Computed values

With r²SCAN, we obtain for a S-for-Ge substitution in antifluorite Mg2Ge (6.25% S doping) a unit-cell parameter a of 6.359 Å, a mean dopant-site bond length (CN = 8) of 2.846 Å and a ΔV_atom/V_atom of -0.364 %.
With HSE, we obtain for Au1 F5 Mg1 (space group P-1) a unit-cell parameter a of 3.818 Å, a b lattice parameter of 5.144 Å and a length of lattice vector c of 5.460 Å.
With HSE, we obtain for Al1 Cu1 S1 Te1 (space group Cc) a unit-cell parameter a of 8.060 Å, a b lattice parameter of 8.061 Å, a length of lattice vector c of 6.823 Å, a mass per unit volume of 4.563 g/cm3, a mean NN distance of 2.379 Å and a ∠(a, c) of the conventional cell of 124.8 deg.
Calculations on a Nb-for-Ti substitution (site 2 of 2) in Co2 Mo1 Si3 Ti3 (space group Amm2) (site fraction 1/12) with r²SCAN yield a unit-cell parameter a of 3.464 Å, a b lattice parameter of 10.74 Å, a length of lattice vector c of 6.546 Å, a mean dopant-site bond length (CN = 11) of 2.744 Å and a ΔV_atom/V_atom of 0.339 %.